Computed values

formula, space group, case, theory, remark, energy of formation [eV]
Sn4PtS10, P-3m1, "neutral S monovacancy (V_S) (site 2 of 5), 45-atom supercell, elemental reference states", r2SCAN+D3(BJ), -, 2.00
Sc2PBi, R3m, "neutral Sc monovacancy (V_Sc) (site 1 of 2), 28-atom supercell, elemental reference states", N12, doubtful: it includes the strain energy of another functional's geometry, 3.07
LaRhAl11, P-1, "neutral Rh interstitial, 26-atom cell, from the pure elements", PET-MAD-S 1.6 (machine-learned potential), -, -0.76
Mg3RhPd2Ga3, P-62m, "neutral Rh-on-Mg antisite (Rh_Mg), 27-atom supercell, elemental reference states", r2SCAN, -, 0.25
Y5Ir3, Cc, "neutral Ir vacancy (10-fold site), 32-atom cell, Y-rich", HSE06, doubtful: it includes the strain energy of another functional's geometry, 0.55
ZnAl4O7, C2/c, "neutral Zn-on-Al antisite (Zn_Al) (site 2 of 2), 48-atom supercell, elemental reference states", LDA, doubtful: it includes the strain energy of another functional's geometry, 6.51
Ca2Mn2O2SSe, P1, "neutral O monovacancy (V_O) (site 2 of 2), 32-atom supercell, elemental reference states", r2SCAN+rVV10, doubtful: it includes the strain energy of another functional's geometry, 5.52
Rb2CoNi2S4, Fmmm, "neutral Co-on-Ni antisite (Co_Ni), 36-atom supercell, elemental reference states", HSE06, -, 0.21